Computed values

Task: estimate the r2SCAN result for a neutral Zr vacancy in HfZrC (P3m1) (27-atom cell).
Answer: density of states within about 0.4 eV of the Fermi level 0.673 states/eV per atom

Task: estimate the r2SCAN result for a neutral vacancy on the Cu sublattice in LiCuAl₂Se₄ (I-42m) (periodic cell with 32 atoms).
Answer: largest spin moment on one atom 0.159 μB

Q: What does r2SCAN give for Ni₃Ge₂ (Pmma)?
A: The volume is 12.5 Å³/atom.

Task: estimate the r2SCAN result for La₂Se₂HF (P-6m2).
Answer: lattice constant a 4.182 Å and lattice constant c 8.150 Å

Task: estimate the HSE06 result for Rb4I7Cl (Amm2).
Answer: calculated band gap 2.82 eV

Q: What does PBEsol give for rutile MgF₂?
A: The bulk modulus is 98 GPa.
Experimentally, MgF2 (P42/mnm) has a bulk modulus of 101.9 GPa (adiabatic).

Q: What does PBEsol give for Cu5In (Cmmm)?
A: The energy of formation is 0.02 eV/atom.

Task: estimate the HSE06 result for Ag on the In site in ZrIn₆ (Fm-3m) (1 out of 24).
Answer: substitution energy -0.47 eV

Q: What does r2SCAN give for Nb₅Mo₄ (P-3m1)?
A: The volume is 16.8 Å³/atom.

Task: estimate the PET-OMAD-S (machine-learned potential) result for a neutral H interstitial defect in Ti₆TaAlC₄ (P-6m2) (48-atom cell, chemical potentials of the pure elements).
Answer: defect formation energy -0.99 eV

Q: What does LDA give for neutral interstitial Ag in Ca₅Ag (C2/m) (periodic cell with 36 atoms)?
A: The density of states within about 0.4 eV of the Fermi level is 1.064 states/eV per atom.

Task: estimate the BLYP result for the (001) surface of IrAsTe (P213) (6.2 Å film) (remark: doubtful: it includes the strain energy of another functional's geometry).
Answer: surface energy 0.72 J/m2

Task: estimate the MS-PBEl result for neutral interstitial Mg in MgHgZnS₃ (P3m1) (48-atom cell, chemical potentials of the pure elements) (remark: doubtful: it includes the strain energy of another functional's geometry).
Answer: defect formation energy 0.13 eV

Q: What does rVV10 give for a two-dimensional (2D) nanosheet of VSn₂S₂Se₄ (Cm) (2-layer-thick film)?
A: The cleavage energy is 0.39 J/m2.

Task: estimate the SOGGA result for Sr₂Mg₆Zn₃ (P31m).
Answer: density of states within about 0.4 eV of the Fermi level 0.613 states/eV per atom

Task: estimate the PET-OMat-S+D3(BJ) (machine-learned potential) result for HgCd₄STe₄ (I-4).
Answer: volume 32.6 Å³/atom

Q: What does r2SCAN give for CuHg₂BSe₃S (P1)?
A: The volume is 21.7 Å³/atom.

Q: What does PBEsol give for Sc₆Ru₅ (Immm)?
A: The volume is 17.2 Å³/atom.

Q: What does PBEsol give for the (100) facet of HfZr₅C₄ (C2/m) (13.9-Å-thick slab)?
A: The work function is 3.25 eV.

Task: estimate the r2SCAN result for TaV3Co2 (Fmm2).
Answer: energy of formation -0.04 eV/atom

Task: estimate the PBEsol result for Ru on the Ga site in InGaAl₂P₄ (Pmm2) (1 out of 4).
Answer: substitution energy 2.08 eV

Task: estimate the HSE06 result for Nb on the Ge site in kesterite-type Cu₂ZnGeTe₄ (1 out of 4) (remark: doubtful: it includes the strain energy of another functional's geometry).
Answer: substitution energy 0.49 eV

Task: estimate the PBEsol result for P on the Se site in KBiSeTe (R3m) (1 out of 7) (remark: doubtful: the moment doesn't fit the electron count, so bands are partly filled on this k-mesh).
Answer: net spin moment of the cell 0.501 μB and largest spin moment on one atom 0.122 μB

Task: estimate the r2SCAN result for the (100) facet of SrSbO₂Cl (Cmcm) (5.6-Å-thick slab).
Answer: surface energy 0.79 J/m2